formula  space group  system  theory  remark  result
3R beta-CuCNS  R3m  Co substituting for Cu, 25% Co  r2SCAN+rVV10  -  net spin moment of the cell 2 μB; largest spin moment on one atom 1.778 μB
Ga4NP3(11-20) surface  P3m1, trigonal  7.4 Å thin film  HSE06  -  calculated smallest direct gap 2.289 eV
GaPt6Y  P4/mmm, tetragonal  neutral antisite Ga on the Y sublattice, 32-atom supercell  r2SCAN+SOC  -  density of states within about 0.4 eV of the Fermi level 0.581 states/eV per atom
MgCaBaTe3  Cmcm, orthorhombic  neutral antisite Ca on the Mg sublattice, 36-site supercell, all Δμ = 0 relative to the elemental phases  rev-vdW-DF2  doubtful: it includes the strain energy of another functional's geometry  formation energy -0.63 eV